{"formula": "TiCu6GeSe8", "sg": "No. 119", "case": "neutral antisite Cu on the Se sublattice (next to 3 Cu and 1 Ge), 32-atom host supercell", "xc": "DFT (LDA)", "average DOS within approximately ±0.4 eV of the Fermi level [states/eV per atom]": 0.500}
{"formula": "SrZn4Ge3", "sg": "No. 123", "case": "Hf dopant on a Sr site, Hf doping level: 25%", "xc": "DFT-r2SCAN", "average DOS within approximately ±0.4 eV of the Fermi level [states/eV per atom]": 0.230}
{"formula": "hcp Ru", "sg": "P63/mmc", "case": "V substituting for Ru, 4.17% V", "xc": "OFR2", "average DOS within approximately ±0.4 eV of the Fermi level [states/eV per atom]": 0.836}
{"formula": "Ba2GeTe5", "sg": "No. 8", "xc": "DFT-PBEsol", "average DOS within approximately ±0.4 eV of the Fermi level [states/eV per atom]": 0.166}
{"formula": "CaCd3O4", "sg": "No. 123", "case": "Sb dopant on a Cd site (site 2 of 2), Sb doping level: 8.33%", "xc": "DFT (LDA)", "average DOS within approximately ±0.4 eV of the Fermi level [states/eV per atom]": 0.056}
{"formula": "Nb3MoCo8", "sg": "No. 156", "case": "neutral Nb vacancy (next to 12 Co, 1 Mo and 3 Nb), 36-atom host supercell", "xc": "DFT-PBEsol", "average DOS within approximately ±0.4 eV of the Fermi level [states/eV per atom]": 1.457, "spin polarization near the Fermi level [%]": -6.87, "net spin magnetization integrated over the cell [μ_B]": 11.59, "highest spin moment of any atom [μ_B]": 0.730}
{"formula": "Co2CuAl3", "sg": "No. 123", "case": "Cd dopant on a Cu site, 1-in-4 replacement", "xc": "DFT-HSE06", "average DOS within approximately ±0.4 eV of the Fermi level [states/eV per atom]": 0.281}
{"formula": "NbAu2", "sg": "P6/mmm", "xc": "mBEEF", "average DOS within approximately ±0.4 eV of the Fermi level [states/eV per atom]": 0.319}
{"formula": "Co8Ge", "sg": "I4/mmm", "case": "neutral C interstitial, 27-atom cell", "xc": "DFT (LDA)", "average DOS within approximately ±0.4 eV of the Fermi level [states/eV per atom]": 1.211, "spin polarization near the Fermi level [%]": -41.79, "net spin magnetization integrated over the cell [μ_B]": 30.05, "highest spin moment of any atom [μ_B]": 1.431}
{"formula": "Ni3GaTe2", "case": "Sn dopant on a Ga site in a sheet, Sn doping level: 25%", "xc": "DFT-HSE06", "average DOS within approximately ±0.4 eV of the Fermi level [states/eV per atom]": 0.412}
{"formula": "FePd6Al", "sg": "No. 123", "case": "Tl dopant on an Al site, 1-in-4 replacement", "xc": "DFT-PBEsol", "average DOS within approximately ±0.4 eV of the Fermi level [states/eV per atom]": 0.812, "spin polarization near the Fermi level [%]": -12.91, "net spin magnetization integrated over the cell [μ_B]": 16.63, "highest spin moment of any atom [μ_B]": 3.292}
{"formula": "ZrS", "sg": "No. 129", "xc": "DFT-HSE06", "average DOS within approximately ±0.4 eV of the Fermi level [states/eV per atom]": 0.494}
{"formula": "PdAg3", "sg": "No. 194", "xc": "DFT (LDA)", "average DOS within approximately ±0.4 eV of the Fermi level [states/eV per atom]": 0.297}
{"formula": "V6Ge2P", "sg": "No. 157", "xc": "OFR2", "average DOS within approximately ±0.4 eV of the Fermi level [states/eV per atom]": 0.877}
{"formula": "CaNi2Al2", "sg": "Fmmm", "xc": "DFT-HSE06", "average DOS within approximately ±0.4 eV of the Fermi level [states/eV per atom]": 0.380}
{"formula": "NdNi2P2", "sg": "I4/mmm", "case": "Ca substituting for Nd, 1 in 5", "xc": "DFT-r2SCAN", "average DOS within approximately ±0.4 eV of the Fermi level [states/eV per atom]": 0.491, "spin polarization near the Fermi level [%]": 16.71, "net spin magnetization integrated over the cell [μ_B]": 12.25, "highest spin moment of any atom [μ_B]": 3.097}
{"formula": "MoCr4Ir", "sg": "No. 216", "case": "neutral antisite Ir on the Cr sublattice, 24-atom host supercell", "xc": "DFT-r2SCAN", "average DOS within approximately ±0.4 eV of the Fermi level [states/eV per atom]": 0.853}
{"formula": "V4W3", "sg": "No. 139", "case": "neutral antisite vanadium on the W sublattice (8-fold site), 35-atom host supercell", "xc": "DFT-PBEsol", "average DOS within approximately ±0.4 eV of the Fermi level [states/eV per atom]": 1.042}
{"formula": "ordered BaAl2Si1.5Ge0.5", "sg": "No. 21", "case": "Sb dopant on a Si site (5-fold site), 1-in-9 replacement", "xc": "HSEsol", "average DOS within approximately ±0.4 eV of the Fermi level [states/eV per atom]": 0.293}
{"formula": "Pt3Cu2Al10", "sg": "No. 139", "xc": "DFT-PBEsol", "average DOS within approximately ±0.4 eV of the Fermi level [states/eV per atom]": 0.358}
{"formula": "Ta3V4Sn", "sg": "No. 123", "xc": "r2SCAN+D3(BJ)+SOC", "average DOS within approximately ±0.4 eV of the Fermi level [states/eV per atom]": 1.065}
{"formula": "Ti2GaN", "sg": "P63/mmc", "xc": "OFR2", "average DOS within approximately ±0.4 eV of the Fermi level [states/eV per atom]": 0.429}
{"formula": "Pd2Ge3", "sg": "No. 62", "case": "Co dopant on a Pd site (6-fold site), Co doping level: 12.5%", "xc": "DFT-r2SCAN", "average DOS within approximately ±0.4 eV of the Fermi level [states/eV per atom]": 0.310}
{"formula": "Mg2MnAu9", "sg": "No. 123", "case": "neutral Mg vacancy, 24-atom host supercell", "xc": "DFT-PBEsol", "average DOS within approximately ±0.4 eV of the Fermi level [states/eV per atom]": 0.388, "spin polarization near the Fermi level [%]": -20.60, "net spin magnetization integrated over the cell [μ_B]": 9.089, "highest spin moment of any atom [μ_B]": 4.253}
{"formula": "Ga5AlSn", "sg": "No. 123", "case": "neutral interstitial H, 28-atom host supercell", "xc": "vdW-DF2", "average DOS within approximately ±0.4 eV of the Fermi level [states/eV per atom]": 0.397}
{"formula": "FePt4Pd4", "sg": "No. 139", "case": "neutral Pd vacancy, 27-atom host supercell", "xc": "DFT-r2SCAN", "average DOS within approximately ±0.4 eV of the Fermi level [states/eV per atom]": 0.920, "spin polarization near the Fermi level [%]": -11.60, "net spin magnetization integrated over the cell [μ_B]": 17.3, "highest spin moment of any atom [μ_B]": 3.509}
{"formula": "CaRh2Ge2", "sg": "P4/nmm", "case": "neutral Rh vacancy (5-fold site), 30-atom cell", "xc": "HISS", "average DOS within approximately ±0.4 eV of the Fermi level [states/eV per atom]": 0.310}
{"formula": "cubic perovskite BaMoO3", "sg": "Pm-3m", "xc": "OFR2", "average DOS within approximately ±0.4 eV of the Fermi level [states/eV per atom]": 0.391}
{"formula": "RhSn2", "sg": "No. 225", "xc": "r2SCAN+SOC", "average DOS within approximately ±0.4 eV of the Fermi level [states/eV per atom]": 0.362}
{"formula": "Pt2Si3", "sg": "No. 194", "case": "Re dopant on a Pt site, Re doping level: 25%", "xc": "DFT-r2SCAN", "average DOS within approximately ±0.4 eV of the Fermi level [states/eV per atom]": 0.363}
{"formula": "CuAuSn", "sg": "No. 139", "xc": "OFR2", "average DOS within approximately ±0.4 eV of the Fermi level [states/eV per atom]": 0.305}
{"formula": "TaW2Mo2Si10", "sg": "No. 139", "case": "Sn dopant on a Si site (next to 5 Si, 1 Ta and 4 W), Sn doping level: 2.5%", "xc": "SOGGA11", "average DOS within approximately ±0.4 eV of the Fermi level [states/eV per atom]": 0.180}